First-principles data

crystal, symmetry, functional, cell volume per atom [Å^3/atom]
ordered PrDyBiO4Br0.5Cl0.5, #99, DFT (r2SCAN), 17.8
Ba2Re2O9, #62, DFT (r2SCAN), 16.8